{"compound": "Mg2SnGeO6", "space_group": "No. 146", "method": "GGA-PBE", "energy of formation [eV/atom]": -2.1}
{"compound": "Sn2SSe", "space_group": "Pmm2", "method": "SevenNet-0 (machine-learned potential)", "energy of formation [eV/atom]": -0.4}
{"compound": "Mn2FePtNi12", "space_group": "Pmmm", "method": "DFT-LDA", "remark": "doubtful: it includes the strain energy of another functional's geometry", "energy of formation [eV/atom]": 0.0}
{"compound": "PtNiGeSi", "space_group": "No. 6", "method": "MACE-MPA-0 (machine-learned potential)", "energy of formation [eV/atom]": -0.5}
{"compound": "lithium silver oxide LiAgO", "space_group": "No. 160", "method": "r²SCAN", "energy of formation [eV/atom]": -0.9}
{"compound": "SnPtS2Te2", "space_group": "No. 8", "method": "GGA-PBEsol", "energy of formation [eV/atom]": -0.3}
{"compound": "NbWN2Br2", "space_group": "No. 187", "method": "GGA-PBE", "remark": "doubtful: it includes the strain energy of another functional's geometry", "energy of formation [eV/atom]": 0.2}
{"compound": "TiWRh3Co3 intermetallic", "space_group": "No. 115", "method": "GGA-PBE", "energy of formation [eV/atom]": -0.3}
{"compound": "ScBN2", "space_group": "No. 156", "method": "PET-MAD-S 1.6 (machine-learned potential)", "energy of formation [eV/atom]": -0.9}
{"compound": "Mg4Se3Te", "space_group": "Cm", "method": "PBEsol+D3(BJ)", "remark": "doubtful: it includes the strain energy of another functional's geometry", "energy of formation [eV/atom]": -1.1}
{"compound": "Cr2Te2P", "system": "free-standing 2D crystal", "method": "r²SCAN", "remark": "not the ground state", "energy of formation [eV/atom]": -0.4}
{"compound": "SiGe", "space_group": "No. 44", "method": "DFT-LDA", "energy of formation [eV/atom]": 0.0}
{"compound": "lithium nickel hafnium oxide LiNiHfO4", "space_group": "No. 63", "method": "PBE+U", "energy of formation [eV/atom]": -2.3}
{"compound": "titanium tin oxide TiSnO", "space_group": "No. 156", "method": "MACE-MPA-0 (machine-learned potential)", "remark": "doubtful: it relaxed to a cell whose proportions differ from the given one's by over 8%", "energy of formation [eV/atom]": -1.6}
{"compound": "barium tin hafnium oxide BaSnHf2O6", "space_group": "No. 123", "method": "MACE-MPA-0 (machine-learned potential)", "energy of formation [eV/atom]": -3.0}
{"compound": "lithium magnesium arsenide LiMgAs", "space_group": "No. 129", "method": "GGA-PBEsol", "energy of formation [eV/atom]": -0.7}
{"compound": "yttrium iron oxide YFeO3", "space_group": "No. 167", "method": "GGA-PBEsol", "energy of formation [eV/atom]": -2.5}
{"compound": "In4N3Sb", "space_group": "No. 25", "method": "SevenNet-0 (machine-learned potential)", "energy of formation [eV/atom]": 0.2}
{"compound": "ZrTiSiGe", "space_group": "No. 47", "method": "GGA-PBEsol", "energy of formation [eV/atom]": -0.6}
{"compound": "Na2ScTe2F", "space_group": "Cmmm", "method": "WC", "energy of formation [eV/atom]": -1.6}
{"compound": "InGa4AsSb4", "space_group": "No. 160", "method": "optB88-vdW", "remark": "doubtful: it includes the strain energy of another functional's geometry", "energy of formation [eV/atom]": -0.1}
{"compound": "MnPt2Ni9 intermetallic", "space_group": "No. 164", "method": "GGA-PBEsol", "energy of formation [eV/atom]": -0.1}
{"compound": "Pb2CuMgO4", "space_group": "P4/mmm", "method": "MACE-MPA-0 (machine-learned potential)", "energy of formation [eV/atom]": -1.1}
{"compound": "niobium tantalum rhenium sulfide NbTa2ReS8", "space_group": "No. 156", "method": "optB88-vdW", "energy of formation [eV/atom]": -1.1}